Calculated properties

formula & space group & system & theory & result \\
\hline
Sr3La4O9 & Cc & - & HSE06 & calculated smallest direct gap 5.36 eV; calculated electronic band gap E$_{g}$ with SOC included 5.33 eV; D$_{calc}$ 6.14 g cm⁻³; E$_{hull}$ (compound itself excluded from the hull) 59 meV atom⁻¹ \\
Mn$_{2}$CrSbO$_{6}$ & R3, rhombohedral & temperature: 300, mass of: Mn, mass: 220.0 & Boltzmann equation in the hybrid HSE06, with Mn's mass set to 220 & average phonon linewidth-to-frequency ratio at 300 K from the HSE06 Boltzmann transport equation with the mass of one element altered 1.46 %; relative coherence contribution to the lattice thermal conductivity at 300 K (BTE, HSE06, mass of one element modified) 2.69 %; relative contribution of four-phonon processes to the scattering of heat-carrying modes at 300 K, from the HSE06 Boltzmann transport equation with the atomic mass of one element modified 13.2 %; 50% heat accumulation mean free path Λ$_{50}$ at 300 K from the Boltzmann transport equation (HSE06, mass substitution on one element) 96.5 nm \\
orthorhombic Ti$_{3}$Sn & - & - & r2SCAN & V/N 18.1 Å3/atom \\
(101)-oriented Hf$_{2}$CuGe$_{4}$ surface & Cmcm, orthorhombic & - & r2SCAN & surface energy γ 1.52 J m⁻² \\
(10$\bar{1}$0)-oriented Y$_{10}$Sn$_{3}$Sb$_{3}$ surface & P$\bar{6}$2m, hexagonal & - & r2SCAN & electron work function 3.97 eV \\
Ba3Sn5 & Cmcm & - & r2SCAN & net magnetization 0.00 μ_B/atom \\
MnAl$_{3}$ & P6$_{3}$/mmc, hexagonal & - & r2SCAN & G-modulus 66 GPa; Young's modulus of elasticity 160 GPa \\
ordered Cd$_{0.25}$Zn$_{0.75}$Se & P$\bar{4}$3m, cubic & - & HSEsol & enthalpy of formation -0.82 eV per atom \\